Computed values

With r2SCAN, we obtain for Sc2Cu2Ga (P4/mbm) (remark: metallic, and in good metals electrons carry most of the heat) a bulk-to-shear modulus ratio of 2.25, a longitudinal speed of sound of 5.24 km s⁻¹, a transverse sound velocity of 2.77 km s⁻¹, an average speed of sound of 3.09 km s⁻¹, a Debye temperature TD of 360 K and a lower limit of lattice thermal conductivity of 0.92 W/mK.

Calculations on GaPSe4 (P21/c) with r2SCAN+rVV10 yield a bulk-to-shear modulus ratio of 2.16, a longitudinal speed of sound of 2.52 km s⁻¹, a transverse sound velocity of 1.35 km s⁻¹, an average speed of sound of 1.51 km s⁻¹, a Debye temperature TD of 151 K and a lower limit of lattice thermal conductivity of 0.33 W/mK.